Task: estimate the DFT (r2SCAN) result for an O atom (bonded to 2 Ga and 1 Zn; to 2 Ga and 2 Zn without the defect; 2.44 Å from the defect) at an O vacancy with one H 3.7 Å away (charge -1; as H on metal; the missing O was bonded to 1 In, 1 Ga and 2 Zn; the metals nearest to the vacant site are Zn at 1.6 Å, In at 2.0 Å, In at 2.2 Å, Zn at 2.3 Å and Ga at 3.0 Å) in In-Ga-Zn oxide (amorphous, 4:2:3 metal atomic ratio) (remark: not checked against measurements; a learned potential made the glass; it may ionize in a larger cell; metals trap two of the electrons, and in HSE06 such forms are almost never as stable as charge +1; without the cell's charged background, about 0.2 eV higher per unit of positive charge; with the core hole its sign may differ).
Answer: O 1s BE shift (initial state only) vs. mean O BE of the defect-free film 0.23 eV and O 1s binding energy shift in the initial-state approximation, relative to the same atom without the defect -0.56 eV

Task: estimate the r2SCAN+rVV10 result for a loss peak (mostly the C-H stretch of CH3 bonded to two Rh; the higher in wavenumber of 2 such) in the infrared difference spectrum (after less before, reacting groups only, field normal to the surface, 20 cm-1 line width) of the step Me* + H* → CH4 (earlier: CH4 dissociates at a bond to H) on clean Rh(111) surface (cell area 1.0 nm²) (remark: such values missed their lab check in r2SCAN+rVV10; the product may have lower forms).
Answer: vibrational frequency in the harmonic approximation 2996 cm^-1